HSE06 run on BaSrZrS₄ (P2₁/m, no. 11) finished: average of the 4 shortest interatomic distances from the Zr site = 2.385 Å